First-principles data

PBEsol on r²SCAN geometries run on Ge atom dissolved interstitially in amorphous Ru72B28, geometry-optimized from the largest cavities, site average (remark: not checked against measurements; a learned potential made the glass; some hops end in hardly any well) finished: solution energy at the easiest hop's saddle (against bulk Ge) = 2.13 eV
r2SCAN run on Sb atom dissolved interstitially in amorphous TaN, geometry-optimized from the largest cavities, site average (remark: this method missed its lab check; a learned potential made the glass; an estimate, as the glass settled further at some sites; single hops understate the barrier to diffusion) finished: solution energy at the easiest hop's saddle (against bulk Sb) = 5.34 eV